Calculated properties

Co₅Te₄O₁₁Cl₄ [P1̄]; r2SCAN+U+rVV10; modulus of rigidity 16 GPa; Young's modulus of elasticity 42 GPa
CuCo₁₆Si₁₅ [Fm3̄m]; DFT-r2SCAN; modulus of rigidity 87 GPa; Young's modulus of elasticity 232 GPa
Mo₂LaSbO₉ [C2/c]; DFT-r2SCAN; modulus of rigidity 20 GPa; Young's modulus of elasticity 53 GPa
CdSbAs [P3m1]; r2SCAN+rVV10; modulus of rigidity 23 GPa; Young's modulus of elasticity 61 GPa
Pb3TiO5 [Pmmn]; DFT-r2SCAN; modulus of rigidity 23 GPa; Young's modulus of elasticity 59 GPa
ZnMg₂Li [Fm3̄m]; DFT-r2SCAN; modulus of rigidity 37 GPa; Young's modulus of elasticity 86 GPa
Be₂Ir₅Zr₃ [P4/mbm]; DFT-r2SCAN; modulus of rigidity 116 GPa; Young's modulus of elasticity 299 GPa
NiHg₄Ag₈Ge₃O₁₆ [P1]; DFT-r2SCAN; modulus of rigidity 18 GPa; Young's modulus of elasticity 49 GPa
DyZn5 [P6/mmm]; r2SCAN+rVV10; modulus of rigidity 61 GPa; Young's modulus of elasticity 151 GPa
Pt₆SrB₄ [P3̄m1]; DFT-r2SCAN; modulus of rigidity 30 GPa; Young's modulus of elasticity 85 GPa
LiMnC₂O₆ [P1̄]; r2SCAN+rVV10; modulus of rigidity 50 GPa; Young's modulus of elasticity 125 GPa
GaNi₄La₂Si₃ [P4mm]; DFT-r2SCAN; modulus of rigidity 52 GPa; Young's modulus of elasticity 136 GPa
double perovskite tricalcium tungstate; DFT-r2SCAN; modulus of rigidity 70 GPa; Young's modulus of elasticity 177 GPa
Al₅Fe₆Mn [Cmmm]; DFT-r2SCAN; modulus of rigidity 59 GPa; Young's modulus of elasticity 147 GPa
IrZn₃Cd₈Te₁₂ [P1]; r2SCAN+rVV10; modulus of rigidity 16 GPa; Young's modulus of elasticity 44 GPa
FeCoBi₂O₆ [R3]; DFT-r2SCAN; modulus of rigidity 61 GPa; Young's modulus of elasticity 158 GPa
Y₅Sm₁₁O₂₄ [P1]; DFT-r2SCAN; modulus of rigidity 60 GPa; Young's modulus of elasticity 158 GPa
Cu₄Y₃Si₄ [Immm]; DFT-r2SCAN; modulus of rigidity 82 GPa; Young's modulus of elasticity 199 GPa
BeTa₄B₃ [Pmm2]; DFT-r2SCAN; modulus of rigidity 213 GPa; Young's modulus of elasticity 509 GPa
PdSrF₄ [I4/mcm]; DFT-PBEsol; modulus of rigidity 23 GPa; Young's modulus of elasticity 62 GPa
dimanganese arsenide [P4/nmm]; DFT-r2SCAN; modulus of rigidity 32 GPa; Young's modulus of elasticity 83 GPa
AlB2-type gadolinium diboride; DFT-r2SCAN; modulus of rigidity 122 GPa; Young's modulus of elasticity 287 GPa
CaPo [Fm-3m]; DFT-r2SCAN; modulus of rigidity 23 GPa; Young's modulus of elasticity 57 GPa
HfK₂Se₃ [C2/m]; r2SCAN+rVV10; modulus of rigidity 24 GPa; Young's modulus of elasticity 59 GPa